First-principles data

| Formula | Space group | System | Functional | Remark | Result |
|---|---|---|---|---|---|
| cubic NbCo$_{7}$ | Fm$\bar{3}$m | Ti$_\text{Nb}$, 1 out of 4 | DFT-LDA | - | density of states within about 0.4 eV of the Fermi level 1.417 states/eV per atom; spin polarisation near the Fermi level -31.02 %; net spin moment of the cell 31.64 μB; largest spin moment on one atom 1.509 μB |
| tetragonal Y$_{5}$Bi$_{4}$Se | I4/m | neutral Vac$_\text{Y}$ (next to 5 Bi and 1 Se), 30-atom simulation cell, with respect to the elemental phases | MACE-MPA-0 (machine-learned potential) | - | defect formation energy 2.54 eV |
| tetragonal HfZrAg | P4/nmm | neutral O$_\text{i}$, 24-atom simulation cell, with respect to the elemental phases | r²SCAN | doubtful | defect formation energy -5.89 eV |
| orthorhombic Ti$_{2}$NbNi$_{3}$Cu$_{3}$Al$_{3}$ | Imm2 | - | BEEF-vdW | - | density of states within about 0.4 eV of the Fermi level 0.412 states/eV per atom; energy of mixing from TiNiCuAl and NbNiCuAl in the F-43m structure -15.09 meV/atom |
| hexagonal CaC$_{6}$ | P6$_{3}$/mmc | B$_\text{C}$, 8.33% B substitution | r2SCAN+D4 | - | density of states within about 0.4 eV of the Fermi level 0.195 states/eV per atom |
| orthorhombic In$_{2}$TeMoO$_{8}$ | Cmmm | - | HSE | doubtful: it includes the strain energy of another functional's geometry | energy of formation -1.47 eV/atom |
| monoclinic ScSbSe$_{3}$ | P2$_{1}$/m | free-standing 2D crystal, thickness of 2 layers | BEEF-vdW | - | electron affinity 4.86 eV |
| cubic Cu$_{7}$Si | Fm$\bar{3}$m | neutral Vac$_\text{Cu}$ (next to 10 Cu and 2 Si), 32-atom cell, Si-rich growth conditions | HSE | doubtful: it includes the strain energy of another functional's geometry | defect formation energy 0.83 eV |
| SnGe6Si | P3m1 | As substituting for Ge (site 8 of 12), 1 in 36 | vdW-DF2 | - | substitution energy 0.08 eV |
| stannite Cu$_{2}$ZnSiTe$_{4}$ | - | Ag$_\text{Zn}$, 1 out of 4 | r2SCAN+rVV10 | - | substitution energy 0.83 eV |
| monoclinic ordered InCuHfSe$_{0.5}$S$_{2.5}$ | Pm | - | GGA-PBEsol | doubtful: the gap is so narrow that the bands may be inverted | mean electron mass 0.63 m_e |
| EuCuSb | P63/mmc | - | WC | doubtful: the average over energy may be far from the value at the Fermi level itself, and can even change the other way | density of states within about 0.4 eV of the Fermi level 2.109 states/eV per atom; spin polarisation near the Fermi level 95.87 % |
| monoclinic Cu$_{2}$SiTe$_{3}$ | Cc | - | HSE | - | volume 26.2 Å³/atom |
| monoclinic In$_{2}$BiSbS$_{4}$ | P2/m | - | r²SCAN | - | density of states within about 0.4 eV of the Fermi level 0.155 states/eV per atom; energy of mixing from InBiS2 and InSbS2 in the R-3m structure -1.412 meV/atom |
| orthorhombic ordered Cd$_{0.4}$Zn$_{0.6}$S$_{0.6}$Se$_{0.4}$ | Imm2 | - | Stillinger-Weber (force field) | - | bulk modulus 69 GPa |
| orthorhombic Y$_{3}$Ru$_{2}$Al$_{9}$ | Immm | - | DFT-LDA | - | density of states within about 0.4 eV of the Fermi level 0.417 states/eV per atom |